At the rev-vdW-DF2 level, a bilayer of α-In2Se3-type Al2Se3 (fourfold side down) in AbBcA CbBaC stacking (sites lettered from the bottom, anions in capitals) (remark: not checked against measurements; rough, as the gap is nearly or fully closed) shows a valence band maximum relative to the vacuum above of -6.630 eV and a conduction band minimum relative to the vacuum above of -6.545 eV.
According to r2SCAN, an O atom (bonded to 3 Ga; 2.73 Å from the defect) at an O vacancy holding one H (charge +1; as H on metal; the missing O was bonded to 3 Ga; nearest metals Ga at 1.6 Å, Ga at 2.8 Å, Ga at 3.0 Å, Ga at 3.1 Å and Ga at 3.3 Å) in amorphous form of Ga2O3 (remark: not checked against measurements; a learned potential made the glass; without the cell's charged background, about 0.2 eV higher per unit of positive charge; with the core hole its sign may differ) has an initial-state O 1s binding-energy shift (relative to its element's mean in the defect-free film) of 0.36 eV and an initial-state O 1s binding-energy shift (relative to the same atom without the defect) of -0.14 eV.